| Crystal | Case | Functional | Remark | Initial-state O 1s binding-energy shift (relative to its element's mean in the defect-free film) [eV] | Initial-state O 1s binding-energy shift (relative to the same atom without the defect) [eV] |
|---|---|---|---|---|---|
| low-density a-InGaZnO₄ (ρ = 4.75 g/cm³) | O atom (bonded to 2 In and 1 Ga; 3.18 Å from the defect) at interstitial H (charge +1; as a hydroxyl; nearest metals In at 2.6 Å, In at 2.6 Å, In at 3.0 Å, Ga at 3.0 Å and Zn at 3.3 Å) | DFT (r2SCAN) | not checked against measurements; a learned potential made the glass; without the cell's charged background, about 0.2 eV higher per unit of positive charge; with the core hole its sign may differ | 0.18 | 0.06 |
| amorphous phase of In-Ga-Zn-O with 3:1:1 cation stoichiometry | O atom (bonded to 3 In and 1 Ga; 3.89 Å from the defect) at an O vacancy (charge +2; the missing O was bonded to 2 In and 2 Zn; nearest metals In at 2.0 Å, Zn at 2.3 Å, Zn at 2.3 Å, In at 3.0 Å and Zn at 3.4 Å) | DFT (r2SCAN) | not checked against measurements; a learned potential made the glass; includes a lasting rearrangement of the glass; without the cell's charged background, about 0.2 eV higher per unit of positive charge; with the core hole its sign may differ | 0.62 | 0.46 |